Simulation summary

Formula  Symmetry  Case  Theory  Remark  top zone-centre optical mode [1/cm]
cubic Be<sub>3</sub>ZnSe<sub>4</sub>  P-43m  pressure: 7.5 GPa  optB88-vdW  without LO-TO splitting  591
ilmenite-type ZnTiO<sub>3</sub>  R-3  -  r2SCAN+D3(BJ)-ATM  without LO-TO splitting  709
tetragonal NbRhPtAg  I-4m2  -  DFT (PBEsol)  without LO-TO splitting  200
SnMg3O4  P-4m2  -  MACE-MPA-0 (machine-learned potential)  without LO-TO splitting  553
V3Te2  I4/mmm  -  HSE06+D3(BJ)  without LO-TO splitting  358
Ir2CoCuAl4  C222  -  DFT (r2SCAN)  without LO-TO splitting  499
monoclinic AgAuCl<sub>4</sub>  C2/c  (001)-plane biaxial strain: +1%  rVV10  without LO-TO splitting  320
V3Cu2  I4/mmm  at 3 GPa  DFT (r2SCAN)  without LO-TO splitting  323